First-principles data

Compound  Symmetry  Functional  Result  experimental value
ordered SnSe$_{0.5}$S$_{0.5}$  P2$_{1}$/m  rev-vdW-DF2  density 5.56 g/cm³; energy above competing phases 6 meV/atom  -
NaHSO$_{4}$·H$_{2}$O  Cc  DFT-r2SCAN  density 2.15 g/cm³; energy above competing phases -1 meV/atom; cohesive energy 3.97 eV/atom  density 2100 kg/m³ (298 K)
HfTcSi (hafnium technetium silicide)  P$\bar{6}$2m  DFT (LDA)  density 11.19 g/cm³; states at Fermi level 0.28 per eV per atom  -
RbSe (rubidium selenide)  P$\bar{6}$2m  r²SCAN+rVV10  density 3.58 g/cm³; energy above competing phases 14 meV/atom; cohesive energy 2.87 eV/atom  -